formula; space group; case; theory; remark; result; experimental value
h-MgO (0001) surface; -; thickness t = 10.6 Å; PBE; -; E_vac − E_CBM 2.20 eV; MgO (Fm-3m): electron affinity 0.85 eV
La2O2Bi2SeS3; -; sheet; PBE; -; formation energy per atom -1.73 eV atom⁻¹; -
In2AlAs3 (100) surface; #119; thickness t = 8.5 Å; HSE06@PBE; -; computed direct band gap 1.565 eV; -
alpha-LiAlSi2O6; -; -; SevenNet-0 (machine-learned potential); -; formation energy per atom -2.81 eV atom⁻¹; formation enthalpy -3053.5 kJ/mol (α-spodumene, 298.15 K)
MgZn3O4 (11-20) surface; #160; thickness t = 8.1 Å; rigid-ion Morse (force field); -; surface energy per unit area 1.28 J/m²; -
Ag5PS4Cl2; #38; As at the S position (4-fold site), on 1 of 12 sublattice sites; PBE; doubtful; "cell spin magnetic moment 0.496 μB; maximum spin magnetic moment on a single atom 0.164 μB"; -
NiSb2O4; #135; -; mBJ; not the ground state; maximum spin magnetic moment on a single atom 1.777 μB; -
TiCrC2 (10-10) surface; #166; thickness t = 4.3 Å; PBE; doubtful; "mean nearest-neighbour distance 1.931 angstrom; distance between the top and bottom atomic planes of the slab 3.783 angstrom; shortest interatomic distance d_min 1.832 angstrom"; -
TaNb2N3; #155; neutral vacant Nb site, -1% biaxial strain in the (0001) plane, 24-atom supercell; PBEsol; -; "cell spin magnetic moment 0.995 μB; maximum spin magnetic moment on a single atom 0.106 μB"; -
GeSi3; #12; -; MACE-MPA-0 (machine-learned potential); -; atomic volume 21.1 Å3/atom; -
Ga3BAs4; #215; neutral As-on-B antisite defect, supercell size: 32 atoms; PBE; -; "average outward relaxation of the first-neighbor shell around the defect 0.432 angstrom; largest displacement magnitude among host-lattice atoms 0.432 angstrom"; -
In2B2As3P; Fmm2; -; PBE; -; atomic volume 20.1 Å3/atom; -
alpha-MgH2 (001) surface; #136; thickness t = 18.0 Å; PBEsol; -; ionisation energy 5.35 eV; -
Sn5C4Ge; #8; neutral vacant Sn site (site 5 of 5), 30-atom cell, μ_i = μ_i(pure element); r2SCAN; doubtful: it includes the strain energy of another functional's geometry; energy of formation 4.98 eV; -
MoSeTe; P63mc; -; LDA; -; bulk elastic modulus 52 GPa; -
WMo; #38; -; PBEsol; -; computed band gap 0.00 eV; -